We ran r2SCAN+rVV10 on one HF molecule in OSG network (SiCOH) of composition Si22C22O33H66 with as many CH3 groups as silicon atoms (at one cell's lowest site, centred 2.32 Å from the nearest atom of the undisturbed glass, closest contacts H to O 1.62 Å and F to H 2.41 Å) (remark: not checked against measurements; the glass is a bond-switching model) and found that its ΔE_sol (free gas → dissolved state, negative if exothermic) is -0.57 eV and its zero-point energy correction to the solution energy is 0.07 eV. We ran DFT (LDA) on polar Pca2₁ HfO2 with cation-site Ta and anion-site N fractions of 6.25% and 3.12% respectively (unstressed, one Hf30Ta2O62N2 SQS, uniform polarization inversion, polar → tetragonal → reversed polar) (remark: not checked against measurements; the tetragonal structure is distorted) and found that its activation barrier for ferroelectric switching is 80.9 meV per formula unit, its energy of the polarization-reversed state with respect to the starting state, for a fixed dopant arrangement is -1.5 meV per formula unit and its half the switched polarization along c is 56.7 μC cm⁻². When the (Si_In + O_i) complex in bixbyite In2O3 (defect charge +1, In site with CN = 6, host d(In–O) = 2.13–2.23 Å) is calculated with DFT-r2SCAN (remark: such values missed their lab check, which had only other elements), the In 3d binding energy shift from the defect-free crystal in the initial-state approximation, for one atom 3.3 Å from the defect centre (lower value of 2 site types at this distance) is 0.25 eV, the initial-state chemical shift of the indium 3d binding energy, referenced to the perfect lattice, for the atom with the higher value of 2 distinct kinds lying 3.3 Å from the centre of the defect is 0.47 eV, the initial-state In 3d core-level binding energy shift relative to pristine bulk for an atom 3.4 Å from the defect center (3rd highest value among 3 inequivalent site types at that distance) is 0.35 eV, the ΔE_B(In 3d) relative to the perfect crystal (initial state, mean of 2 atoms 3.4 Å from the defect centre, 2nd highest value among 3 kinds of site there) is 0.52 eV, the initial-state In 3d ΔBE referenced to the defect-free host (1 atom, distance to defect center 3.4 Å, algebraic maximum over 3 nonequivalent sites at that distance) is 0.55 eV and the ΔE_B(In 3d) w.r.t. perfect bulk (initial-state approx., 1 atom, 3.8 Å from defect center) is 0.62 eV. We ran CCSD(T)//PBE0-D3(BJ) on the gas-phase reaction GeEt → Ge + Et and found that its BDE_298 is 226.0 kJ/mol. When Sr_Sn in Zn2SnO4 (P4122) is calculated with DD-RSH-CAM (remark: this charge state isn't settled), the Sr–O nearest-neighbour bond length for charge -1 is 2.29 angstrom, the Sr displacement from the ideal lattice site, charge state -1 is 0.14 angstrom, the Sr–O nearest-neighbour bond length for charge -2 is 2.31 angstrom and the Sr displacement from the ideal lattice site, charge state -2 is 0.15 angstrom. When the surface of polar Pca21 Hf0.5Zr0.5O2 cut parallel to the (010) plane (polar axis c, with water at a chemical potential of -1.0 eV from a free molecule's energy at 0 K, lowest termination found) is calculated with r2SCAN+rVV10 (remark: this method missed its lab check), the surface energy is 1.11 J/m². When the reaction In (adatom) + Si (top layer) → In (top layer) + Si (adatom) (an adatom's exchange into the top layer) on clean Si(001)-2x1 with its in-plane lattice constant changed by −3.0% (surface supercell of 2.22 nm²) is calculated with r2SCAN+rVV10 (remark: not checked against measurements; its electronic state is in doubt), the ΔE_r (product at best site found) is 0.99 eV. We ran optB88-vdW on face-centered cubic Pd and found that its change in equilibrium volume relative to rev-vdW-DF2 is 2.1 %. When the reaction Ti(NH)Cl2* + H* → Ti(NH)Cl* + HCl* on N/Ti-terminated TiN(100) is calculated with harmonic transition-state theory on optB88-vdW//rev-vdW-DF2 (remark: the same calculation in rev-vdW-DF2 missed its lab check on barriers; the path may rise further; a much lower path may exist; only an estimate, as no saddle converged; a reactant or product has no intact minimum), the lg(k_f/s⁻¹) at 200 °C, site-normalised, unit coverages is -17.0, the lg(k_f/s⁻¹) at 300 °C, site-normalised, unit coverages is -12.0 and the lg(k_f/s⁻¹) at 400 °C, site-normalised, unit coverages is -8.4. We ran DFT-r2SCAN on Hf0.5Zr0.5O2 with the monoclinic P21/c structure and 3.12% cationic substitution by C (fully relaxed, single Zr16Hf15CO64 SQS) (remark: not checked against measurements) and found that its calculated VBM–CBM gap (counting any defect levels) is 4.25 eV. When the (110) surface of HfSi (Pnma) (outer planes as cut: Si/Si/Hf/Hf at depths of 0.0/0.3/0.7/1.2 Å, axes: 6.9 × 3.8 × 5.2 Å) is calculated with optB88-vdW//rev-vdW-DF2 (remark: not checked against measurements), the work function φ is 4.99 eV. When the reaction O-H* + O-GaMe2* → (O)2GaMe* + CH4 (later ligand exchange; following O-H* + GaMe3 → O-GaMe2* + CH4; the grafted Ga is bonded to two O of the surface) on a-InGaZnO4 with 6.9 OH/nm² (surface supercell of 1.16 nm²) is calculated with rev-vdW-DF2//r2SCAN+rVV10 (remark: not checked against measurements; one patch of a glass that a learned potential made; other bonds change too), the ΔE to the non-interacting products (reaction energy) is 0.43 eV, the reaction energy with products still adsorbed is 0.31 eV and the E_des (product) is 0.12 eV.